Calculated properties

1. interstitial oxygen in a stack of amorphous Al2O3 sandwiched between Ru(0001) electrodes, 1.4 Å from the terminating plane of the electrode at interface 1, density per area 10.5×10¹³ cm⁻²: r2SCAN (remark: one site in one model; includes a wider rearrangement of the stack; only its sign was checked against measurements) electron Schottky barrier shift (positive if the effective work function rises) -0.19 eV
2. InSb in F-43m, Be on In's site at the intrinsic stacking fault on (111), charge -1: r2SCAN (VASP) beryllium Bader net charge at the nearest site to the fault plane 1.4 e, minimum Be–Sb separation for the site nearest the fault plane 2.528 Å, off-site shift Δr(Be) at the site closest to the fault 0.01 Å, net atomic charge of Be from Bader analysis, far from the fault 1.4 e, distance from Be to its nearest Sb neighbor in the bulk-like region far from the fault 2.526 Å, Be off-site displacement (far from the fault plane) 0.01 Å